HCdOCl (P63mc, no. 186), (11-20)-oriented surface, 3.7 Å thick layer
functional: LDA
IP: 7.79 eV

lithium chromate (Cmcm, no. 63), neutral Li-site vacancy (6-fold site), 28-atom supercell
functional: PBEsol
remark: doubtful: the moment doesn't fit the electron count, so bands are partly filled on this k-mesh
total spin moment ms of the cell: 0.775 μ_B
largest on-site spin moment: 0.105 μ_B